{"compound": "La1 N2 (20-1)", "space_group": "C2/c, monoclinic", "method": "r2SCAN meta-GGA", "E_surf [J/m²]": 1.06}
{"compound": "Ca1 O8 V2 Zr1", "space_group": "I-4m2, tetragonal", "method": "r2SCAN, of the electrons alone, at long wavelengths", "refractive index anisotropy (Δn)": 0.224, "index of refraction": 2.096}
{"compound": "silicon dioxide (100)", "space_group": "I-42d, tetragonal", "method": "r2SCAN meta-GGA", "remark": "may be polar", "E_surf [J/m²]": 3.25, "expt.": "SiO2 (amorphous): mean surface energy 0.259 J/m² (296 K, heat of solution)"}
{"compound": "C3 Mo2 Ti2", "space_group": "C2/m, monoclinic", "method": "DFT (PBEsol)", "logarithmically averaged phonon energy ħω_log [meV]": 34.0, "electron–phonon coupling constant times mean square phonon energy [meV²]": 677}
{"compound": "Ba3 Cd1 O1", "space_group": "I4/mcm, tetragonal", "method": "r2SCAN+rVV10", "net magnetic moment μ [μ_B/atom]": 0.00}
{"compound": "Cl6 Cr1 Sc1", "space_group": "P-31c, trigonal", "method": "r2SCAN+U+rVV10", "formation energy from the elements [eV atom⁻¹]": -1.92}
{"compound": "Nb1 Sc1 Si1 (210)", "space_group": "Pnma, orthorhombic", "method": "r2SCAN meta-GGA", "vacuum work function [eV]": 4.18}
{"compound": "Al1 Ge1 O3", "space_group": "P-31m, trigonal", "method": "an optimally tuned hybrid with spin-orbit coupling", "theoretical bandgap energy [eV]": 6.27}
{"compound": "diarsenic trisulfide", "space_group": "Pnma, orthorhombic", "method": "perturbation theory (r2SCAN)", "high-frequency dielectric constant used as input to AMSET": 10.5}
{"compound": "Mn4FeGa", "space_group": "Amm2", "method": "r2SCAN meta-GGA", "cell volume per atom [Å3/atom]": 13.4}
{"compound": "Fe1 O6 Te1 Y1", "space_group": "P-31c, trigonal", "system": "temperature: 300, mass of: Y, mass: 138.9", "method": "Boltzmann equation in PET-OMat, on a structure that the potential relaxed and DFT didn't, with Y's mass set to 138.9", "proportion of lattice thermal conductivity due to intermode tunnelling at 300 K (Boltzmann transport, ML interatomic potential, modified mass for one element) [%]": 3.37, "four-phonon scattering fraction for heat-carrying phonons at 300 K (BTE, MLIP, one element's mass changed) [%]": 3.5, "mean free path Λ50 at which the normalized cumulative κ_lat reaches 0.5 (BTE with an ML potential, one element's mass modified, T = 300 K) [nm]": 41.5, "a-axis phonon thermal conductivity κph at T = 300 K (Boltzmann transport, machine-learned force field, one element's mass artificially changed) [W/m·K]": 7.81, "b-axis lattice thermal conductivity κ_lat at 300 K with mass substitution on one element (machine-learned interatomic potential, phonon BTE) [W/m·K]": 7.81, "c-axis lattice thermal conductivity κl at T = 300 K from Boltzmann transport with a machine-learning force field (MLFF) and a modified mass for one atomic species [W/m·K]": 7.24}
{"compound": "Hf2Sb3Te", "space_group": "Pnnm", "method": "r2SCAN+rVV10", "average interband ε2 from 800 to 2500 nm": 29.4, "average 700–1350 nm optical absorption per particle volume for a small spherical nanoparticle in water [μm² per μm³]": 4.41, "average 400–700 nm optical absorption per particle volume for a small spherical nanoparticle in water [μm² per μm³]": 10.4}
{"compound": "Cr1 La1 O6 Sb1", "space_group": "Cc, monoclinic", "system": "temperature: 300", "method": "Boltzmann equation in PET-OMat, on a structure that the potential relaxed and DFT didn't", "remark": "without scattering by spins", "average lattice thermal conductivity at 300 K from the Boltzmann transport equation with a machine-learned potential [W/m·K]": 3.19, "phonon thermal conductivity in the direction of highest conductivity at 300 K from Boltzmann transport calculations with an ML potential [W/m·K]": 3.34, "lattice thermal conductivity along the least conductive direction at 300 K (BTE, machine-learned potential) [W/m·K]": 2.95, "MLIP-based Boltzmann-transport lattice thermal conductivity anisotropy (highest/lowest direction) at 300 K": 1.13, "direction-averaged LTC in the isotopically pure limit at 300 K (MLP-based phonon BTE) [W/m·K]": 3.20, "lattice thermal conductivity κa at 300 K (Boltzmann transport, ML potential) [W/m·K]": 3.32}
{"compound": "Ti4CO", "space_group": "I-4m2", "system": "spin-orbit: if heavy", "method": "anisotropic Eliashberg theory in r2SCAN", "superconducting transition temperature from anisotropic Eliashberg theory in r2SCAN, including any correction for spin-orbit coupling [K]": 1.7}
{"compound": "MgCd3S4", "space_group": "P-43m", "method": "HSE06 hybrid DFT", "formation energy from the elements [eV atom⁻¹]": -0.97}
{"compound": "Al2 O7 Si2", "space_group": "P2_1/c, monoclinic", "method": "Boltzmann equation in r2SCAN", "fractional contribution of intermode tunnelling to κph at T = 300 K from the phonon Boltzmann equation in r2SCAN [%]": 2.73, "κL,max/κL,min (r2SCAN, 300 K)": 1.26, "minimum over directions of the r2SCAN lattice thermal conductivity (LTC) at 300 K [W/m·K]": 16.84, "mean phonon Γ/ω (r2SCAN, 300 K) [%]": 1.0, "r2SCAN BTE lattice thermal conductivity at 300 K, averaged over x, y and z [W/m·K]": 18.98}